Calculated properties

crystal	case	theory	remark	result
amorphous In2O3	O atom (bonded to 4 In; 3.32 Å from the defect) at two interstitial H from a split H2 (charge 0; as one H on metal and a hydroxyl; the metals nearest to either H are In at 1.9 Å, In at 2.1 Å, In at 2.6 Å, In at 2.6 Å and In at 3.1 Å)	HSE06 on r2SCAN geometries	such values missed their lab check; a learned potential made the glass; includes a lasting rearrangement of the glass; the sign means little, as η is near 1	C_Q(¹⁷O) 1.87 MHz
gaseous MoClBr3	name: tribromochloromolybdenum	G0W0@ωB97X-D3(BJ)//ωB97X-D3(BJ)	not checked against measurements	BE of occupied level 1 (levels counted from the highest, degeneracies grouped) 8.9 eV; BE of occupied level 2 (levels counted from the highest, degeneracies grouped) 10.7 eV; BE of occupied level 3 (levels counted from the highest, degeneracies grouped) 11.0 eV; BE of occupied level 4 (levels counted from the highest, degeneracies grouped) 11.2 eV; BE of occupied level 5 (levels counted from the highest, degeneracies grouped) 11.9 eV; BE of occupied level 6 (levels counted from the highest, degeneracies grouped) 12.2 eV
H2O2* → OOH* + H* on Rh(111) precovered with 6.0 Cl/nm²	simulation cell of 1.01 nm² in the surface plane	harmonic transition-state theory on rev-vdW-DF2	this method missed its lab check on clean surfaces' barriers; an adsorbed state may be short-lived	log₁₀ of the forward rate constant k_f (s⁻¹) at 200 °C 6.7; log₁₀ of the forward rate constant k_f (s⁻¹) at 300 °C 7.7; log₁₀ of the forward rate constant k_f (s⁻¹) at 400 °C 8.4; log10 of the reverse reaction rate per site in s⁻¹ at unit coverages and 300 °C 10.6
the aqueous cleavage of the Si-N bond of SiF3-N(SiH3)2 (a cluster model of silicon nitride) by HF with acetic acid	3 further explicit waters, etchant at 1 mol/L, its parts already together, associative path	LC-ωPBE-D3(BJ)/SMD//B3LYP-D4	this method missed its lab check; another of the molecules may react from a side branch more easily; ωB97M-V's Si-N barriers are far below those from measured etch rates	overall free-energy barrier ΔG‡ (25 °C, largest climb from the reactants or any earlier minimum) 30.0 kJ mol⁻¹; log10 of the Eyring rate constant per bond (s⁻¹) at 25 °C and 1 M preassociated etchant 7.5
vapor-phase exchange reaction of Nb(CH3)3Cl2 with SiH3N(CH3)2 yielding Nb(N(CH3)2)(CH3)3Cl and SiH3Cl	-	PBE0-D3(BJ)//ωB97X-D3(BJ)	not checked against measurements	298 K activation enthalpy for the singlet channel measured from the separated-reactant asymptote 57.2 kJ mol⁻¹
a-ZnSnO3	reaction Zn-O + H2O → Zn-OH + H-O of one molecule with one Zn-O bond, one typical reaction site, bond length 1.99 Å, first shell of the attacked Zn: 4 O, of the leaving O: 4 Zn at 90°, 109° and 113° to the bond	r2SCAN+rVV10	this method missed its lab check on reaction energies; a learned potential made the glass; other bonds change too; the search is unsure in glasses with a metal; the energy may include a settling of the glass; the search may have missed a lower form	product-state energy with the free molecule plus empty glass as the zero of energy (negative = more stable) 1.23 eV
fluorinated α-Al2O3(0001), with 10.2 F per nm²	reaction Al(CH3COO)* + F* + CH3COOH(g) → Al(CH3COO)2* + HF(g) at a top Al atom (originally bonded to 3 F and 3 O), in a rebuilt form of the surface, 1.37 nm² cell	ωB97M-V//r2SCAN+rVV10	not checked against measurements; the surface has many rebuilt forms, and lower ones may exist	reaction energy for uptake of the ligand -0.61 eV
clean GaP(110)	etch step *GaF + HF(g) → *GaF-F + H (on 1 P) (HF splitting its H-F bond; once the site has reacted with 1 HF), lateral cell area of 1.25 nm²	ωB97M-V//r2SCAN+rVV10	not checked against measurements	initial-state adsorption energy E_ads (negative values indicate binding) -1.00 eV